formula, space group, system, theory, remark, result
RhSi, Pnma, 0.2 at.% excess Rh, PBEsol + transition-state theory with r²SCAN vibrations, the same calculation in r2SCAN missed its lab check on diffusion in compounds; a lower path may exist, "local Arrhenius slope at 300 °C, as an activation energy, of the net-transport (not tracer) diffusivity of Rh in the a direction 1.80 eV; log10 D_Rh (cm²/s) at 100 °C, ∥ a, net transport, not tracer -30.4; log10 D_Rh (cm²/s) at 300 °C, ∥ a, net transport, not tracer -21.9; log10 D_Rh (cm²/s) at 400 °C, ∥ a, net transport, not tracer -19.5"
Rh, Fm-3m, -, r²SCAN + transition-state theory with r²SCAN vibrations, "this method missed its lab check on diffusion in compounds, but not in pure metals", "local Arrhenius slope at 300 °C, as an activation energy, of the net-transport (not tracer) diffusivity of Rh 3.70 eV; log₁₀(D / cm² s⁻¹) for net Rh transport at 100 °C (non-tracer) -49.7; log₁₀(D / cm² s⁻¹) for net Rh transport at 300 °C (non-tracer) -32.3; log₁₀(D / cm² s⁻¹) for net Rh transport at 400 °C (non-tracer) -27.4; diffusion prefactor D0 for net transport of rhodium, not tracer 2 cm²/s; activation volume describing the pressure dependence of the net-transport, non-tracer diffusivity of Rh 0.86 atomic volumes"
Rh2Si, Pnma, 0.2 at.% excess Rh, RPBE + transition-state theory with r²SCAN vibrations, the same calculation in r2SCAN missed its lab check on diffusion in compounds; a lower path may exist, "local Arrhenius slope at 300 °C, as an activation energy, of the net-transport (not tracer) diffusivity of Rh in the a direction 3.16 eV; log10 D_Rh (cm²/s) at 100 °C, ∥ a, net transport, not tracer -41.9; log10 D_Rh (cm²/s) at 300 °C, ∥ a, net transport, not tracer -27.6; log10 D_Rh (cm²/s) at 400 °C, ∥ a, net transport, not tracer -23.5"